First-principles data

Crystal	Symmetry	Method	Result
Cu2CoSe4	C2/m	r2SCAN	NN Co–Se separation 2.40 angstrom; NN Cu–Se separation 2.44 angstrom
Bi2 K2 Pa1 S6	C2/m	r2SCAN+rVV10	atomic volume 29 A^3/atom
Ni6BP2	P-62m	r2SCAN	average QTAIM atomic volume of Ni 9.5 Å³; average QTAIM atomic volume of B 7.7 Å³; average QTAIM atomic volume of P 12.4 Å³
Fe2 Ga1 Mn1	F-43m	r2SCAN	logarithmic volume derivative of the magnetic moment 0.57; B 152 GPa
CsAgTiO3	C2/c	HSE06	theoretical band gap Eg 3.3 eV
Ag2 As1 Ba1 Te4	I222	r2SCAN+rVV10	formation energy -0.5 eV per atom
As1 Ca1 Mg1 Sb1 Sr1	Cmc2_1	r2SCAN+rVV10	number of electrons in occupied 4p states per As atom 5.0; As 4p-band center vs. VBM (occupied states) -1.73 eV
Co1 Ga3 Mg2	Cmcm	r2SCAN	logarithmic volume derivative of the magnetic moment 9.61; B 79.7 GPa